DFT results

formula  space group  functional  current spin polarization (I_maj − I_min)/(I_maj + I_min) [%]  smallest principal value of the plasma frequency tensor [eV]  plasma frequency maximized over polarization directions [eV]  ρλ [10⁻¹⁶ Ω m²]  resistivity–mean free path product along the most favorable axis [10⁻¹⁶ Ω m²]  ρ × λ (worst-case axis) [10⁻¹⁶ Ω m²]
ZrGeSi  P-6m2  r²SCAN  0.00  6.82  6.99  8.4  8.3  8.7
IrZrGe  Pnma, #62  r²SCAN  0.00  2.54  3.39  18.9  15.2  24.7
Zn3PtSrGe  P-6m2, #187  r²SCAN  0.00  3.94  5.81  15.9  11.2  20.1
Ti2PTe2  R-3m, #166  r²SCAN  0.00  2.01  3.80  21.7  16.6  57.0